Al8SbAs7 in F-43m, no. 216, Br incorporated on the As sublattice, an ordered alloy, on the 24g site with 4 Al neighbours at a mean 2.47 Å
functional: DFT-r2SCAN
QTAIM charge of the Br atom with the defect in the +2 charge state: -0.88 e
QTAIM charge of the Br atom with the defect in the 0 charge state: -0.91 e